compound & space group & functional & upper d-band edge (occupied states) [eV] \\
\hline
orthorhombic GaCuCa & Pnma, orthorhombic & r²SCAN & -2.60 \\
cubic Sn4Zn3Pt3 & Im-3m, cubic & r²SCAN & -2.21 \\